Simulation summary

When Ac1 Ge1 O5 Y1 (space group C2/c, No. 15) is calculated with DFT (r2SCAN), the average Bader volume per Y atom is 12.4 Å3, the average Bader volume per Ac atom is 22.4 Å3, the average Bader volume per Ge atom is 8.1 Å3 and the average Bader volume per O atom is 15.9 Å3.

We ran DFT (r2SCAN) on L21 ScCo₂Ge and found that its average Bader volume per Sc atom is 9.4 Å3, its average Bader volume per Co atom is 13.5 Å3 and its average Bader volume per Ge atom is 16.2 Å3.